| Formula | Space group | Theory | Remark | Result |
|---|---|---|---|---|
| ordered Ga0.25Al0.75P | P-43m | r2SCAN | - | calculated bandgap 1.94 eV |
| wurtzite CdS | P63mc | HSE06 | - | electron Fermi-surface complexity factor calculated with the HSE06 hybrid functional 1; smallest principal electron effective mass (HSE06) 0.17 mₑ; me* (HSE06, heaviest direction) 0.19 mₑ; smallest HSE06 direct gap between the first and second conduction bands near the band edge 1.55 eV; assured Fermi surface complexity factor for electrons from HSE06 1; assured DOS mass md* for electrons from HSE06 0.18 mₑ |
| TiAl(101)/LaAlO3(10−10) (rhombohedral perovskite type) stack | - | r2SCAN+rVV10 with HSE06 band edges | - | n-type SBH 1.31 eV |
| PtS2 on WTe2 | - | r2SCAN+rVV10 with HSE06 band edges | - | conduction-band edge of PtS2 above that of WTe2 -0.536 eV |
| hexagonal Zn(0001) on a L12 NbRh3(111) substrate, coincidence cell 2 | - | r2SCAN+rVV10 | - | separation work 3.20 J/m²; minimum distance across the interface d_min 2.44 Å; Φ(Zn) − Φ(NbRh3) -0.813 eV |
| cubic SrTe(100) on a cubic RbBr(100) substrate, coincidence cell 2 | - | r2SCAN+rVV10 | - | separation work 0.212 J/m²; minimum distance across the interface d_min 3.36 Å; potential step due to the interface dipole 0.461 eV |
| fluorite-type DyH2(110)/cubic ZnS(110) | - | r2SCAN+rVV10 with HSE06 band edges | this method failed a lab check: a barrier's change between two metals on one substrate; 4f levels left out | n-type SBH 0.949 eV; p-type SBH 2.45 eV |
| orthorhombic Mo2C(010) on an α-GaF3(01-12) substrate | - | r2SCAN+rVV10 | this method failed a lab check: work of separation | separation work 1.66 J/m² |